HSE12s predicts that a thin film exposing the (10$\bar{1}$0) face of In$_{2}$Rh (about 13 Å thick, with Mg for the outermost In) has a computed band-gap energy of 0.0 eV. DFT (r2SCAN) predicts that Ni$_{3}$Sr$_{2}$ in Immm has an atomic volume of 20 Å^3/atom. r2SCAN+SOC predicts that the Ta$_{3}$Zr$_{2}$Si$_{4}$(010) surface in P2$_{1}$/c (6.8 Å film) has a WF of 3.6 eV. BEEF-vdW predicts that a thin film exposing the (110) face of SnNi$_{2}$Nb (about 11 Å thick, with Ge for the outermost Sn) has an electronic density of states near the Fermi level (within about 0.2 eV) of 0.650 states/eV per atom.